r2SCAN on r2SCAN+rVV10 geometries gives a surface Mo atom (bonded to 10 Mo, and to O and Mo of the adsorbate; level with the adsorbate-free surface's top heavy atom) beside intact adsorbed MoO2Cl2 on Mo(110) (clean surface) (coverage 0.89 × 10¹⁴ cm⁻²) (remark: partly dissociated, with a bond stretched by over 18%; at best metastable, as a reacted form is lower) an initial-state Bader charge of Mo (no core hole) of 0.29 e and a final-state partial charge on Mo from Bader analysis, including the charge of the core hole of -0.16 e.

r2SCAN on r2SCAN+rVV10 geometries gives a Mo atom (in Cl2HMoO; bonded to O, H and 2 Cl, and to Si of the surface) of reacted MoO2Cl2 (split into Cl2HMoO (with H from the slab, on Si) and O (on Si)) on Si(100)-(2×1), with one H on each dimer atom (coverage 0.85 per nm²) (remark: other products may be lower) an initial-state Bader charge of Mo (no core hole) of 1.73 e.

r2SCAN meta-GGA gives Mo at an Ru site in a-Ru70Ta30 (site average) (remark: a learned potential made the glass) a Bader charge on the Mo atom of 0.43 e, a Bader volume of Mo of 13.9 Å3, a Mo magmom of 0.0 μB and a distance between Mo and the closest atom of 2.48 angstrom.

r2SCAN meta-GGA gives Mo on Ag's site at the top of the slip by 1/6[11-2] on (111) in Ag (Fm-3m) a Q_Bader(Mo), site nearest the fault plane of 0.64 e, a shortest interatomic distance from Mo at the site adjacent to the fault plane (closest site) of 2.854 angstrom, a Bader charge of Mo far from the fault of 0.64 e, a shortest interatomic distance to Mo at a site far from the fault of 2.908 angstrom and a defect relaxation volume away from the fault, in the bulk-like region of 1.6 Å3.

r2SCAN meta-GGA predicts that the point defect Mo_Ta in Ta4N3 (I4/mmm, no. 139) (chemically ordered alloy, energetically preferred inequivalent site) has a Bader charge on Mo of 0.79 e, a μ(Mo) of 0.0 μB, a defect relaxation volume of -1.8 Å3 and a shortest molybdenum-nitrogen distance of 2.14 angstrom.

r2SCAN meta-GGA gives an extra Mo atom in organosilicate glass (SiCOH) with one methyl group to three Si (charge: 0, configurational average over supercells) (remark: the glass is a bond-switching model; a saddle is unconfirmed) a Bader charge of molybdenum (Mo) at the saddle point of the diffusion hop of 0.48 e, a saddle-point net spin moment for migration of 4 μB, a Mo nearest-neighbor distance at the top of the migration barrier of 1.94 angstrom and an elastic strain energy of the glass network at the migration transition state of 2.49 eV.

r2SCAN on r2SCAN+rVV10 geometries gives a Mo atom (in Cl2MoO2; bonded to 2 O and 2 Cl, and to N of the surface) of reacted MoO2Cl2 (split into ClMoO2 (on Ga and N) and Cl (on Ga)) on pristine GaN(10-10) (coverage 1.01 × 10¹⁴ cm⁻²) (remark: other products may be lower; less sure, as electrons probably drifted into a level that the hole pulls down) a final-state partial charge on Mo from Bader analysis, including the charge of the core hole of 2.09 e and an increase in the adsorbate's Bader electron population with the core hole (an overestimate of the charge transfer) of 0.72.

r2SCAN on r2SCAN+rVV10 geometries predicts that a Mo atom (in Cl3H3MoN2; bonded to N and 3 Cl, and to N of the surface) of the adsorbed product of the step N-MoCl4* + N2H4 → N-MoCl3(NHNH2)* + HCl (earlier: MoCl5 binds at N-H and loses Cl as HCl) on β-Si3N4 (0001) facet functionalized with NH2 at 6.0/nm² and NH at 6.0/nm² (coverage 0.67 × 10¹⁴ cm⁻²) (remark: the product may have lower forms) has an initial-state Bader charge of Mo (no core hole) of 2.07 e, a final-state partial charge on Mo from Bader analysis, including the charge of the core hole of 1.77 e, a local spin magnetic moment on Mo in the ground state of 0.91 μB, a Mo local magnetic moment (spin part, with core hole) of 0.86 μB and an increase in the adsorbate's Bader electron population with the core hole (an overestimate of the charge transfer) of 0.53.